crystal	symmetry	case	method	remark	result
pristine W(110)	-	inhibitor layer of pyrrole (bound by pyrrole → C4H4N* + ½ H2), 1.48 nm² supercell	rev-vdW-DF2//r2SCAN+rVV10	r2SCAN+rVV10 missed its lab check on layers' densities and losses; the full layer is unfavourable at 200 °C and 100 Pa	number of molecules per unit area at saturation (until sites run out or further molecules gain over 2.0 eV less than the first) 4.7 molecules per nm²
near-interface N-Ga3 dangling bond for SiO₂ on GaN(1-100)	-	0.9 Å deep in GaN, measured from interface 2	hybrid DFT (HSE06)	one site in one model; this method failed its lab check on Si and SiC	E(0/-1) − EV, with EV of GaN 1.46 eV
rutile TiO₂ with 2 Ti replaced by B and 1 oxygen vacancy in a supercell of 16 formula units	-	lowest-energy configuration in the search, zero-stress geometry, symmetry P1, a ≤ b along the parent rutile axes	DFT (PBEsol)	not checked against measurements; undoped rutile TiO2 comes out much too soft; includes local shifts around the defects	mean polar displacement Δ_Ti along a 0.021 Å; mean polar off-centring of titanium along the b axis 0.056 Å; mean Ti polar displacement along the c axis 0.036 Å
free-standing (100) slab of monoclinic (P21/c) ZrO₂ with 6 cation layers	-	bare surfaces	r2SCAN+rVV10	not checked against measurements; the k-mesh can miss a band edge	E_vac − E_VBM averaged over both surfaces 7.53 eV; mean electron affinity of the two faces 3.59 eV; computed energy band gap (counting any surface states) 3.94 eV
the first intermediate in the aqueous cleavage of the Si-O bond of Si(OSiH3)2F-OSiH3 (a cluster model of SiO2) by water (helped by NH3)	-	3 further explicit waters, etchant at 1 mol/L, associative path; at this point: adduct	ωB97M-V/SMD//B3LYP-D4	-	Si-O WBO (bond to leaving group) 0.53; IAO charge on the central Si atom 1.88 e; IAO charge on the leaving O -1.02 e
beta-Ga2O3	C2/m	Ni on Ga's site, charge -1, spin 1, on the Ga site with 6 O at a mean 2.00 Å, about Cs symmetry, nucleus: O with 2 Ga at 1.80 Å and 1 Ni at 2.01 Å, 2.01 Å from the atom with the most spin	hybrid DFT (HSE06)	-	principal component of A(¹⁷O) with the smallest absolute value -25.3 MHz; ¹⁷O HFC principal value Aii (second largest in magnitude) -25.4 MHz; largest-magnitude principal value of the ¹⁷O hyperfine tensor -35.4 MHz; core spin-polarisation contribution to A_iso(¹⁷O) 1.44 MHz
an adatom of Cl on free-standing monolayer 2H-WS2	-	-	r2SCAN+rVV10	not checked against measurements	binding energy of the free neutral atom to the sheet (positive if bound) 0.82 eV
otherwise H-covered Si(001)-2×1	-	band of the symmetric Si-Cl stretch of Cl bonded to Si (mixed with the symmetric Ge-Si stretch of Si bonded to two Cl and two Ge; one mode per cell) at the reacting site after the step SiCl2(g) → SiCl2* (at the two atoms of one dimer (bare Ge and bare Ge)), 2.4 nm² cell	DFT (PBEsol)	the product may have lower forms	ω_harm 542 cm-1
the reaction CHCO* → CHC* + O* on Mo(110)	-	-	r2SCAN+rVV10//rev-vdW-DF2	not checked against measurements	ΔE_rxn (species adsorbed separately) -2.12 eV
wz-GaN with Hf and compensating vacancies on 6.25% and 2.08% of the cation lattice sites, respectively	-	zero stress, single Ga₄₄Hf₃N₄₈ SQS, homogeneous polarization switching via the nonpolar h-BN-like phase	DFT (r2SCAN)	the same calculation in r2SCAN+rVV10 missed its lab check; real films switch at far lower fields	forward intrinsic coercive field (maximum-slope estimate from the switching path) 31.7 MV/cm; intrinsic Ec from the steepest slope of the path (backward) 31.7 MV/cm
the reaction cyclo[CH(O)CHCHCHCH]* → (Cp)* + O* on Rh(211)	-	-	rev-vdW-DF2	not checked against measurements	ΔE_rxn (species adsorbed separately) -0.91 eV
pristine Ru(0001)	-	HfCl4 adsorbed on a full inhibitor layer of benzaldehyde (bound by benzaldehyde → C7H5O* + ½ H2; 2.5 per nm²), 1.57 nm² supercell	transition-state theory on rev-vdW-DF2//r2SCAN+rVV10	not checked against measurements; the inhibitors move aside, over an unknown barrier; with estimated vibrations	Arrhenius parameter Ea of molecular desorption at 250 °C 0.96 eV; lg(k_des/s⁻¹), molecular desorption, T = 150 °C 6.1; lg(k_des/s⁻¹), molecular desorption, T = 250 °C 8.3; lg(k_des/s⁻¹), molecular desorption, T = 350 °C 9.8
α-Al₂O₃	R-3c	C_Al-V_Al complex, charge 0, spin 1, about C1 symmetry, nucleus: Al with 6 O at 1.84 to 1.98 Å, 1.87 Å from the atom with the most spin	hybrid DFT (HSE06)	the ground state is unsure; the isotropic part lacks core polarization	a_iso(²⁷Al) -13.1 MHz; axial part b of the aluminum-27 hyperfine interaction (A∥ = A_iso + 2b) 0.57 MHz
isolated neutral Ni–Te diatomic system	-	pair potential normalized to the Coulomb repulsion of the bare nuclei, lowest electronic state obtained	scalar-relativistic r2SCAN	not checked against measurements	screening function χ at an internuclear separation of 0.3 Å 0.129; screening function χ at an internuclear separation of 0.35 Å 0.101; screening function χ at an internuclear separation of 0.4 Å 0.0807; screening function χ at an internuclear separation of 0.45 Å 0.0650; screening function χ at an internuclear separation of 0.5 Å 0.0514; screening function χ at an internuclear separation of 0.6 Å 0.0330
atomic H adsorbed on Al/Ni-terminated NiAl(110) precovered with 7.5 Al(CH3) per nm²	-	0.94 nm² cell	optB88-vdW//rev-vdW-DF2	the same calculation in rev-vdW-DF2 missed its lab check on clean surfaces	ΔE_form, H₂(g) reference -0.03 eV; shift in adsorption energy vs. the clean surface (positive if weaker) 0.22 eV
Y₅Pt₃	P6₃/mcm	r2SCAN lattice parameters and atomic positions	DFT (PBEsol)	-	ballistic conductance per unit area across the (0001) plane 0.483 ×10¹⁵ S/m²; ballistic conductance per unit area across the (10-10) plane 0.281 ×10¹⁵ S/m²; ballistic conductance per unit area across the (11-20) plane 0.280 ×10¹⁵ S/m²; ballistic conductance per unit area across the (10-11) plane 0.418 ×10¹⁵ S/m²